First-principles data

| formula | case | method | remark | quadrupole coupling C_Q of ⁶⁷Zn [MHz] |
|---|---|---|---|---|
| a-InGaZnO4 at a low density of 5.53 g/cm³ | Zn atom (bonded to 4 O; 2.01 Å from the defect) at an O vacancy (charge +2; the missing O was bonded to 2 Ga and 1 Zn; nearest metals Ga at 1.8 Å, Zn at 2.0 Å, Ga at 2.1 Å, Ga at 3.3 Å and Ga at 3.7 Å) | LAK on r2SCAN geometries | such values missed their lab check; a learned potential made the glass; the sign means little, as η is near 1 | 20.5 |